DFT results

Compound  Case  Theory  Remark  Forward kinetic isotope effect, k_H/k_D, at 125 °C  Forward kinetic isotope effect, k_H/k_D, at 400 °C
host-network oxygen near the interface of a-In₃GaZn₂O₈ covered by a-HfO₂  5.5 Å into the amorphous HfO2 from interface 1, total charge +1, reaction: O-H → H on another O, sought towards the channel's middle  r2SCAN + harmonic transition-state theory  one path at one site in one model; may include a change elsewhere in the stack; only H's modes are counted; no tunnelling; not checked against measurements  3.5  2.3